DFT results

| crystal | symmetry | functional | atomic volume [Å^3/atom] |
|---|---|---|---|
| Al4Ga2PdLa | P4/mmm | PBEsol+SOC | 18.6 |
| Sn2FeBa3O9 | P-3m1 | MACE-MPA-0 (machine-learned potential) | 14.3 |